Calculated properties

Calculations on HgN2Ti3 (space group No. 194) with r2SCAN, at 300 K with vibrations yield a r2SCAN volume at room temperature including vibrational effects of 12.74 Å³/atom. With DFT-r2SCAN, we obtain for LiO6TaTe (space group No. 146) a ΔH_f of -2.08 eV/atom. Calculations on Mn3Ta(10-12) surface (space group No. 156) with DFT-r2SCAN yield a surface energy γ of 2.45 J/m². With HSE06+D3, we obtain for Sb2OSeS (space group C2/m) a calculated smallest valence-to-conduction band separation at the same k-point of 1.44 eV, a volumetric mass density of 5.80 g/cm^3 and a decomposition energy (negative if stable) of 3 meV atom⁻¹. Calculations on InS3Sc (space group No. 36) with DD-r2SCANH with spin-orbit coupling yield a calculated E_g of 3.02 eV. With r2SCAN+rVV10, we obtain for Cd2CuInS4 (space group No. 121) a smallest zone-centre mode Grüneisen parameter γ_i (ω > 50 cm⁻¹) of -2.05, a Gruneisen parameter of the highest-frequency Gamma-point phonon of 1.25, a dω/dP of the highest Raman-active mode of 5.60 cm⁻¹ per GPa, a pressure coefficient of the highest zone-center phonon frequency of 5.60 cm⁻¹ per GPa, a highest zone-centre vibrational wavenumber excluding the longitudinal-optical (LO) shift of 311 cm-1 and a bulk modulus from hydrostatic compression of 69 GPa. With Boltzmann equation in r2SCAN+rVV10, with Al's mass set to 69.7, we obtain for Al2FeS4 (space group No. 164) (temperature: 300, mass of: Al, mass: 69.7) (remark: without scattering by spins) a b-direction κ_ph at room temperature from the Peierls–Boltzmann equation at the r²SCAN level, with one element assigned a different atomic mass of 10.86 W/(m·K) and a c-axis lattice thermal conductivity at room temperature from the Boltzmann transport equation in r2SCAN with the atomic mass of one element altered of 1.70 W/(m·K). With r2SCAN+rVV10, we obtain for Bi2CoY6 (space group No. 44) a G-modulus of 35 GPa and a tensile modulus of 87 GPa.